Relaxed structures from a DFT study of Fe at the Σ19 (116)[1-10] symmetric tilt grain boundary in bcc Mo

They can include metastable forms and reference structures, such as a clean host or a free molecule. Learned potentials proposed many of the starting structures, and made any amorphous part.

A slab (FeMo107, net moment 2.6 μB), relaxed in r2SCAN with the first 14 atoms held:
108
Lattice="4.4559 6.867 0 -4.4559 6.867 0 0 0 39.98" pbc="T T F"
Mo -1.113 6.954 18.646
Mo 3.343 6.954 18.646
Mo 1.115 4.88 19.193
Mo 1.115 11.747 19.193
Mo -1.113 2.616 19.312
Mo -1.113 9.483 19.312
Mo 1.115 2.745 20.704
Mo -1.113 4.949 20.741
Mo 1.115 9.612 20.704
Mo -1.113 11.816 20.741
Mo -3.341 7.062 21.288
Mo 1.115 7.062 21.288
Mo -1.113 2.389 22.086
Mo -1.113 9.256 22.086
Mo -1.113 4.101 6.503
Fe -1.113 10.888 6.549
Mo 1.193 2.069 6.967
Mo 1.037 8.937 6.966
Mo -1.113 6.505 7.443
Mo 3.343 6.568 7.463
Mo 1.097 4.411 7.824
Mo 1.133 11.278 7.824
Mo -1.113 2.295 8.274
Mo -1.113 9.135 8.311
Mo -3.358 6.995 8.806
Mo 1.132 6.995 8.806
Mo -1.113 11.716 9.35
Mo -1.113 4.844 9.388
Mo 1.111 2.665 9.9
Mo 1.119 9.532 9.9
Mo -1.113 7.348 10.411
Mo 3.343 7.363 10.419
Mo -3.346 5.19 10.894
Mo 1.12 5.19 10.894
Mo -1.113 3.004 11.395
Mo -1.113 9.875 11.393
Mo -3.339 7.706 11.907
Mo 1.113 7.705 11.907
Mo -1.113 5.544 12.435
Mo 3.343 5.551 12.424
Mo 1.116 3.385 12.955
Mo 1.114 10.252 12.955
Mo -1.113 8.074 13.437
Mo 3.343 8.076 13.446
Mo -3.341 5.918 13.978
Mo 1.115 5.918 13.978
Mo -1.113 3.742 14.469
Mo -1.113 10.61 14.469
Mo -3.341 8.431 14.958
Mo 1.115 8.431 14.958
Mo -1.113 6.265 15.509
Mo 3.343 6.263 15.508
Mo 1.115 4.111 16.024
Mo 1.115 10.978 16.024
Mo -1.113 8.768 16.447
Mo -1.113 1.9 16.451
Mo -3.341 6.628 17.091
Mo 1.115 6.628 17.091
Mo -1.113 4.501 17.547
Mo -1.113 11.367 17.546
Mo 1.115 2.26 17.933
Mo 1.115 9.127 17.933
Mo 1.115 4.636 22.432
Mo 1.115 11.503 22.432
Mo -1.113 6.748 22.876
Mo 3.343 6.748 22.875
Mo 1.115 2.021 23.544
Mo 1.115 8.888 23.544
Mo -1.113 4.237 23.96
Mo -1.113 11.104 23.96
Mo -3.341 6.386 24.46
Mo 1.115 6.386 24.46
Mo -1.113 8.546 25.034
Mo 3.343 8.546 25.034
Mo 1.115 3.864 25.513
Mo 1.115 10.731 25.513
Mo -1.113 6.036 26.004
Mo 3.343 6.036 26.004
Mo -3.341 8.193 26.546
Mo 1.115 8.194 26.546
Mo -1.113 3.506 27.029
Mo -1.113 10.373 27.029
Mo -3.341 5.667 27.539
Mo 1.115 5.667 27.539
Mo -1.113 7.827 28.077
Mo 3.343 7.827 28.077
Mo 1.115 3.128 28.585
Mo 1.115 9.995 28.585
Mo -1.113 5.307 29.097
Mo 3.343 5.307 29.097
Mo -3.341 7.478 29.575
Mo 1.115 7.478 29.575
Mo -1.113 2.79 30.085
Mo -1.113 9.657 30.085
Mo 1.115 4.958 30.584
Mo 1.115 11.825 30.584
Mo -1.113 7.117 31.167
Mo 3.343 7.117 31.167
Mo 1.115 2.429 31.706
Mo 1.115 9.296 31.706
Mo -1.113 4.549 32.185
Mo -1.113 11.416 32.185
Mo -3.341 6.638 32.558
Mo 1.115 6.637 32.558
Mo -1.113 2.055 32.984
Mo -1.113 8.922 32.984
Mo 1.115 4.291 33.481
Mo 1.115 11.158 33.481

A slab (FeMo107, net moment 2.6 μB), relaxed in r2SCAN with the first 14 atoms held:
108
Lattice="4.4559 6.867 0 -4.4559 6.867 0 0 0 39.98" pbc="T T F"
Mo -1.113 6.954 18.646
Mo 3.343 6.954 18.646
Mo 1.115 4.88 19.193
Mo 1.115 11.747 19.193
Mo -1.113 2.616 19.312
Mo -1.113 9.483 19.312
Mo 1.115 2.745 20.704
Mo -1.113 4.949 20.741
Mo 1.115 9.612 20.704
Mo -1.113 11.816 20.741
Mo -3.341 7.062 21.288
Mo 1.115 7.062 21.288
Mo -1.113 2.389 22.086
Mo -1.113 9.256 22.086
Mo -1.113 4.171 6.5
Mo -1.113 11.037 6.5
Mo 1.115 1.926 6.998
Mo 1.115 8.793 6.998
Mo -1.113 6.516 7.423
Mo 3.343 6.516 7.423
Mo 1.115 4.427 7.795
Mo 1.115 11.294 7.795
Mo -1.113 2.308 8.275
Mo -1.113 9.175 8.275
Mo -3.341 6.995 8.815
Mo 1.115 6.995 8.815
Mo -1.113 4.836 9.396
Mo -1.113 11.703 9.396
Mo 1.115 2.668 9.896
Mo 1.115 9.535 9.896
Mo -1.113 7.356 10.406
Mo 3.343 7.356 10.406
Mo -3.341 5.184 10.884
Mo 1.115 5.184 10.884
Mo -1.113 3.006 11.395
Mo -1.113 9.873 11.395
Mo -3.341 7.705 11.907
Mo 1.115 7.705 11.907
Mo -1.113 5.544 12.44
Mo 3.343 5.544 12.44
Mo 1.115 3.383 12.953
Mo 1.115 10.25 12.953
Mo -1.113 8.071 13.436
Mo 3.343 8.071 13.436
Mo -3.341 5.913 13.974
Mo 1.115 5.913 13.974
Mo -1.113 3.74 14.469
Mo -1.113 10.607 14.47
Mo -3.341 8.428 14.959
Mo 1.115 8.428 14.959
Mo -1.113 6.263 15.511
Mo 3.343 6.263 15.511
Mo 1.115 4.109 16.023
Mo 1.115 10.976 16.023
Mo -1.113 1.898 16.448
Mo -1.113 8.765 16.448
Mo -3.341 6.626 17.087
Mo 1.115 6.626 17.087
Mo -1.113 4.5 17.547
Mo -1.113 11.367 17.548
Mo 1.115 2.258 17.933
Mo 1.115 9.125 17.933
Mo 1.115 4.637 22.431
Mo 1.115 11.504 22.431
Mo -1.113 6.748 22.876
Mo 3.343 6.748 22.876
Mo 1.115 2.021 23.544
Mo 1.115 8.888 23.544
Mo -1.113 4.237 23.96
Mo -1.113 11.102 23.961
Mo -3.341 6.386 24.46
Mo 1.116 6.386 24.46
Mo -1.113 8.546 25.034
Mo 3.343 8.546 25.036
Mo 1.115 3.865 25.509
Mo 1.115 10.732 25.509
Mo -1.113 6.037 26.005
Mo 3.343 6.037 26.005
Mo -3.34 8.195 26.544
Mo 1.114 8.195 26.544
Mo -1.113 3.504 27.029
Mo -1.113 10.369 27.039
Mo -3.34 5.668 27.541
Mo 1.114 5.668 27.541
Mo -1.113 7.823 28.076
Mo 3.343 7.826 28.079
Mo 1.119 3.127 28.581
Mo 1.111 9.994 28.581
Mo -1.113 5.301 29.089
Mo 3.343 5.305 29.094
Mo -3.34 7.481 29.573
Mo 1.115 7.481 29.573
Mo -1.113 2.799 30.081
Mo -1.113 9.646 30.11
Mo 1.115 4.965 30.589
Mo 1.115 11.832 30.589
Mo -1.113 7.097 31.166
Mo 3.343 7.117 31.165
Mo 1.103 2.433 31.692
Mo 1.127 9.3 31.692
Mo -1.113 4.538 32.196
Mo -1.113 11.442 32.158
Mo -3.335 6.644 32.55
Mo 1.109 6.644 32.55
Mo -1.113 2.092 32.985
Fe -1.113 8.95 32.959
Mo 1.157 4.245 33.461
Mo 1.072 11.113 33.461
